DFT results

When triclinic SnMoO$_{3}$F$_{2}$ (space group P1, no. 1) (gap: G0W0, wavelength: 589, thickness: 500) is calculated with r²SCAN with independent particles and G0W0's gap, where absorption reaches 1 per μm (remark: by direct transitions alone, 0.17 eV above the indirect gap), the E(α = 1 μm⁻¹) is 4.42 eV. When monoclinic V$_{2}$Mo$_{2}$O$_{11}$ (vanadium molybdenum oxide) (space group C2/m, no. 12) is calculated with r2SCAN meta-GGA, the high-frequency dielectric constant is 6.06.